DFT results

InPt<sub>4</sub>Sr (#216) by r2SCAN -> enthalpy of formation -0.69 eV per atom
Al<sub>3</sub>AsP<sub>2</sub> (#119) by WC -> orientationally averaged effective hole mass (harmonic average) 0.305 m_0
CaAl2Se4 (I-4) by PBEsol -> C<sub>33</sub> 26.00 GPa, C<sub>44</sub> 16.72 GPa, Voigt-Reuss-Hill Poisson ratio ν<sub>VRH</sub> 0.272, aggregate compressional wave velocity V<sub>P</sub> 3.589 km s⁻¹, transverse sound velocity v<sub>t</sub> of the polycrystalline aggregate 2.010 km s⁻¹, elastic-constant Debye temperature T<sub>D</sub> 227.0 K
AgAu<sub>3</sub>Ca<sub>4</sub>P<sub>4</sub> (#44) by r2SCAN -> mean bond length at the Ag site for 3-fold coordination 2.472 Å
ordered Ta<sub>0.5</sub>Nb<sub>0.5</sub>P (#25), under biaxial strain of -0.75% in the (010) plane by HSE06 -> volume 15.5 Å³/atom
NbRh (#123), ε<sub>biax</sub> = +1.6% in the (100) plane, all other strains zero by BEEF-vdW (remark: without LO-TO splitting) -> highest phonon wavenumber at q = 0 (without LO–TO splitting) 196 cm⁻¹
Bi<sub>2</sub>NaO<sub>6</sub>Ta (#146) by PBEsol (remark: doubtful) -> orientationally averaged effective hole mass (harmonic average) 2.488 m_0
GeSbScTe<sub>4</sub> (#160) by HSE06 (remark: doubtful: it includes the strain energy of another functional's geometry) -> enthalpy of formation -0.56 eV per atom